{"compound": "IrCuZnGa", "space_group": "I-4m2", "system": "(100) surface, 3.8 Å film", "method": "HSE06", "remark": "doubtful", "work function [eV]": 4.21}
{"compound": "Ta2CrS5Se", "space_group": "Cm", "system": "P substituting for Se, 1 in 4", "method": "vdW-DF-cx", "density of states within about 0.4 eV of the Fermi level [states/eV per atom]": 0.459, "spin polarisation near the Fermi level [%]": -39.60, "net spin moment of the cell [μB]": 8.013, "largest spin moment on one atom [μB]": 1.869}
{"compound": "SrCuMnTe3", "space_group": "P21/m, monoclinic", "system": "neutral manganese antisite on the copper site (Mn_Cu), 24-atom cell", "method": "LDA", "density of states within about 0.4 eV of the Fermi level [states/eV per atom]": 0.469, "spin polarisation near the Fermi level [%]": 55.30, "net spin moment of the cell [μB]": 22, "largest spin moment on one atom [μB]": 4.003}
{"compound": "(100)-oriented Pd6SnTe2 surface", "space_group": "I4mm, tetragonal", "system": "8.0 Å film", "method": "HSE12s", "calculated band gap [eV]": 0.00}